We ran r2SCAN, of the electrons alone on LiSc(CN2)2 in P2/m, #10 and found that its optical anisotropy Δn is 0.824 and its refractive index (RI) is 2.105.
When CsSnIBr2 in P4/mbm is calculated with r2SCAN, of the electrons alone, the optical anisotropy Δn is 0.747 and the refractive index (RI) is 2.549.